DFT (LDA) gives ScBiO4 (P2/c) (remark: doubtful: it includes the strain energy of another functional's geometry) an E_form of -2.33 eV/atom.

DFT (LDA) gives Hg2SnGeP4 (I-4) an E_form of 0.01 eV/atom.

r2SCAN+D3(BJ)-ATM predicts that CsKCd2AsP (C2/m) has an E_form of -0.50 eV/atom.

DFT-r2SCAN predicts that HfNbNiSi3 (Amm2) has an E_form of -0.46 eV/atom.